ScCsRb₂F₆ (I4/m); DFT-PBEsol; calculated smallest direct gap 6.300 eV
SnSiO₄ (F-43m); DFT-PBEsol; Poisson's ratio (Hill average) 0.405; longitudinal speed of sound in a polycrystal 7.306 km/s; transverse speed of sound in a polycrystal 2.921 km/s; elastic Debye temperature 349.4 K
Sc₅InN₆ (Cm); PET-OMAD-S (machine-learned potential); energy of formation -1.61 eV per atom
wurtzite CdS (P63mc), -2.4% uniaxial strain along [11-20]; DFT-PBEsol (remark: doubtful); static permittivity 9.6 [measured: unstrained CdS (P63mc): static permittivity = 8.9 (300 K)]